WMoO6 (Pmn21) / r2SCAN / density: 6.02 g/cm³ / energy above competing phases: 55 meV/atom / cohesive energy: 5.97 eV/atom
TbNi3ZnSn (No. 160) / PBEsol / density: 9.78 g/cm³ / states at Fermi level: 0.80 per eV per atom
tetragonal CaTmBC<sub>2</sub> (I4mm) / r2SCAN / density: 5.61 g/cm³ / energy above competing phases: 52 meV/atom
trigonal Ti<sub>2</sub>In<sub>2</sub>N (P-3m1) / r2SCAN / density: 6.89 g/cm³ / cohesive energy: 4.64 eV/atom / states at Fermi level: 0.833 per eV per atom